First-principles data

chalcopyrite AgGaS2, +3.6% biaxial strain in the (100) plane by mBEEF => harmonic mean of the directional hole effective masses 0.658 m₀, median of the energy distribution of optical transitions 6.043 eV, elastic strain energy 14.75 meV/atom, average in-plane stress (σ_xx + σ_yy)/2 (tensile > 0) 2.377 GPa
GaAl4P2As3 (#160), +1.8% shear strain between [11-20] and [0001] by PBEsol => harmonic mean of the directional hole effective masses 0.230 m₀, elastic strain energy 0.829 meV/atom, tangential stress 0.674 GPa
NaScAg2Cl6 (#146), at 6 GPa by r²SCAN (remark: doubtful) => harmonic mean of the directional hole effective masses 4.942 m₀
CFN (#107) by r2SCAN+D3(BJ) (remark: doubtful) => harmonic mean of the directional hole effective masses 4.008 m₀
Na3Mn2BiO6 (C2) by r²SCAN (remark: doubtful) => harmonic mean of the directional hole effective masses 1.927 m₀
K2ZrTiO6 (#8), +1.6% uniaxial strain along [100] by PBEsol (remark: doubtful) => harmonic mean of the directional hole effective masses 4.176 m₀
AgLiAl2Te4 (#82) by AM05 => harmonic mean of the directional hole effective masses 0.399 m₀
Mo3S5Se (#156) by r2SCAN+D3(BJ) => harmonic mean of the directional hole effective masses 0.847 m₀
Cd3Zn3Se5Te (#156), +1.6% biaxial strain in the (0001) plane, other dimensions held by MS-PBEl => harmonic mean of the directional hole effective masses 0.283 m₀, elastic strain energy 3.648 meV/atom, average in-plane stress (σ_xx + σ_yy)/2 (tensile > 0) 1.478 GPa
InSc3N4 (R3m), +1.2% biaxial strain in the (0001) plane by r²SCAN => harmonic mean of the directional hole effective masses 0.650 m₀, elastic strain energy 3.337 meV/atom, average in-plane stress (σ_xx + σ_yy)/2 (tensile > 0) 3.177 GPa
MgPb4SSe4 (#87) by AM05 => harmonic mean of the directional hole effective masses 0.208 m₀
C5H11NO2 (P21/c), at 4 GPa by MGGAC (remark: doubtful) => harmonic mean of the directional hole effective masses 3.248 m₀